First-principles data

Task: estimate the PBEsol on HSE06 geometries result for the beryllium-titanium pair (Be_Si–Ti_Si) in 4H-silicon carbide (P6_3mc) (4H polytype, charge -1, spin 1/2, on the hexagonal site of Si and the quasi-cubic site of Si, about C1 symmetry, nucleus: Si with 4 C at 1.86 to 1.90 Å, 1.86 Å from the atom with the most spin, the 2nd highest in isotropic coupling's size of 3 such).
Answer: integrated spin magnetization in the atom's Voronoi volume 0.007 electrons

Task: estimate the DD-PBE0 on HSE06 geometries result for Fe on La's site in hexagonal La2O3 (P-3m1) (charge +3, spin 2, about C1 symmetry, nucleus: Fe with 4 O at 1.70 to 1.73 Å, part of the defect and with the most spin) (remark: this charge is never the stable one; a lower, rearranged state exists).
Answer: integrated spin magnetization in the atom's Voronoi volume 2.537 electrons

Q: What does r2SCAN on HSE06 geometries give for La on Hf's site next to Ta on Hf's site in HfO2 (Pca21) (charge +1, spin 1/2, about C1 symmetry, nucleus: Ta with 7 O at 1.93 to 2.24 Å, part of the defect, 5.1 Å from the atom with the most spin) (remark: a lower, rearranged state exists; the electron may be partly the host's own)?
A: The integrated spin magnetization in the atom's Voronoi volume is 0.000 electrons.

Q: What does DD-PBE0 on HSE06 geometries give for a rhenium atom occupying a silicon lattice site in zinc-blende SiGe (F-43m) (an ordered alloy, charge +1, spin 1, about Td symmetry, nucleus: Ge with 3 Si at 2.41 Å and 1 Re at 2.46 Å, 2.46 Å from the atom with the most spin, mean of 4 alike)?
A: The integrated spin magnetization in the atom's Voronoi volume is -0.002 electrons.

Q: What does PBEsol on HSE06 geometries give for the fluorine-zirconium pair (F_O–Zr_Si) in low quartz (silica) (charge 0, spin 1/2, about C1 symmetry, nucleus: F with 1 Si at 1.69 Å and 1 Zr at 2.24 Å, part of the defect, 2.24 Å from the atom with the most spin) (remark: this charge is never the stable one)?
A: The integrated spin magnetization in the atom's Voronoi volume is 0.106 electrons.

Q: What does r2SCAN on HSE06 geometries give for the phosphorus-hydrogen pair (P_Si–H_i) in zircon-type hafnium silicate (charge -1, spin 1/2, about C1 symmetry, nucleus: Si with 4 O at 1.63 to 1.64 Å, 3.32 Å from the atom with the most spin) (remark: this charge is never the stable one)?
A: The integrated spin magnetization in the atom's Voronoi volume is 0.018 electrons.

Task: estimate the DD-PBE0 on HSE06 geometries result for the platinum-selenium pair (Pt_Si–Se_Si) in diamond cubic silicon (Fd-3m) (charge +1, spin 1/2, about C1 symmetry, nucleus: Si with 4 Si at 2.35 to 2.36 Å, 3.87 Å from the atom with the most spin) (remark: sensitive to the k-mesh).
Answer: integrated spin magnetization in the atom's Voronoi volume 0.045 electrons

Q: What does PBEsol on HSE06 geometries give for the oxygen-silicon pair (O_P–Si_Ga) in zinc-blende gallium phosphide (charge +1, spin 1/2, about Cs symmetry, nucleus: P with 4 Ga at 2.33 to 2.37 Å, 2.33 Å from the atom with the most spin, mean of 2 alike) (remark: this charge is never the stable one)?
A: The integrated spin magnetization in the atom's Voronoi volume is 0.037 electrons.

Task: estimate the r2SCAN on HSE06 geometries result for a selenium atom occupying a nitrogen lattice site in β-silicon nitride (charge -2, spin 1/2, on the N site with 3 Si at a mean 1.74 Å, about C1 symmetry, nucleus: Si with 3 N at 1.78 to 1.85 Å and 1 Si at 2.45 Å, 3.03 Å from the atom with the most spin) (remark: this charge is never the stable one).
Answer: integrated spin magnetization in the atom's Voronoi volume 0.089 electrons

Task: estimate the r2SCAN on HSE06 geometries result for a silver atom occupying a zirconium lattice site in monoclinic zirconia (charge +2, spin 1/2, about C1 symmetry, nucleus: O with 3 Zr at 2.07 to 2.13 Å, 2.67 Å from the atom with the most spin) (remark: a lower, rearranged state exists).
Answer: integrated spin magnetization in the atom's Voronoi volume 0.084 electrons

Task: estimate the DD-PBE0 on HSE06 geometries result for Hf on Ga's site next to Zn on Ga's site in beta-Ga2O3 (C2/m) (charge +1, spin 1/2, on the Ga site with 4 O at a mean 1.84 Å and the Ga site with 6 O at a mean 2.00 Å, about C1 symmetry, nucleus: Hf with 6 O at 1.97 to 2.18 Å, part of the defect, 4.7 Å from the atom with the most spin).
Answer: integrated spin magnetization in the atom's Voronoi volume 0.000 electrons

Task: estimate the r2SCAN on HSE06 geometries result for the yttrium-zinc pair (Y_Al–Zn_Al) in α-alumina (R-3c) (charge +1, spin 1, about C1 symmetry, nucleus: Y with 8 O at 2.07 to 3.03 Å, part of the defect, 3.09 Å from the atom with the most spin).
Answer: integrated spin magnetization in the atom's Voronoi volume 0.010 electrons

Task: estimate the DD-PBE0 on HSE06 geometries result for the aluminum-aluminum pair (Al_Si–Al_Si) in sinoite (disilicon dinitride oxide) (charge -1, spin 1/2, about C1 symmetry, nucleus: Si with 1 O at 1.63 Å and 3 N at 1.71 to 1.73 Å, 4.33 Å from the atom with the most spin).
Answer: integrated spin magnetization in the atom's Voronoi volume 0.002 electrons

Task: estimate the r2SCAN on HSE06 geometries result for a vanadium atom occupying a titanium lattice site in antiferrodistortive strontium titanate (charge -1, spin 1, about C1 symmetry, nucleus: Ti with 6 O at 1.85 to 2.04 Å, 3.87 Å from the atom with the most spin) (remark: some of the distortion may be the host's own).
Answer: integrated spin magnetization in the atom's Voronoi volume 0.051 electrons

Q: What does r2SCAN on HSE06 geometries give for the lanthanum-tungsten pair (La_Zr–W_Hf) in HfZrO4 (HZO) (Pc) (polar orthorhombic phase, Hf and Zr in alternate (001) planes, charge -2, spin 3/2, about C1 symmetry, nucleus: W with 6 O at 2.05 to 2.21 Å, part of the defect and with the most spin)?
A: The integrated spin magnetization in the atom's Voronoi volume is 2.079 electrons.

Task: estimate the hybrid DFT (HSE06) result for Si on C's site next to a vacancy of C in C (Fd-3m) (charge 0, spin 1, about D3d symmetry, nucleus: Si with 6 C at 1.98 to 1.99 Å, part of the defect, 1.98 Å from the atom with the most spin).
Answer: integrated spin magnetization in the atom's Voronoi volume 0.027 electrons, Ns↑ − Ns↓ in the atom's PAW sphere -0.021 electrons, site-projected net spin of p character (PAW sphere) -0.048 electrons and d-orbital spin population in the atom's PAW sphere 0.095 electrons